First-principles data

[LDA] intermetallic Ca2Al7 (R-3m), (11-20) surface plane: work function = 4.1 eV
[r²SCAN] LiTi2S4 (C2/m), (40-1) surface: work function = 5.3 eV
[r2SCAN+rVV10] PbInTe2 (R-3m), (10-14) surface: work function = 4.4 eV
[r2SCAN+rVV10] Hg2In2S (mercury indium sulfide) (R-3m), (12-35) surface plane: work function = 4.0 eV